Calculations on CsLiPbF6 (P312) with r2SCAN shifted to the HSE06 gap yield a direct-transition absorption onset at α = 1 × 10⁴ cm⁻¹ of 5.76 eV, a calculated optical absorption onset relative to Eg of 0.15 eV, a direct-transition absorption onset at α = 10 × 10⁴ cm⁻¹ of 6.12 eV, an optical absorption coefficient for vertical transitions at a wavelength of 589 nm of 0.00 per μm and a limiting efficiency of a 0.5-micrometre-thick solar cell based on the direct absorption spectrum of 0.0 %.
With r2SCAN+rVV10 shifted to the HSE06 gap, we obtain for CsGdSe2 (R-3m) a refractive index for 589 nm light polarised normal to the c axis of 2.49 and a refractive index at 589 nm for light polarized along c of 2.37.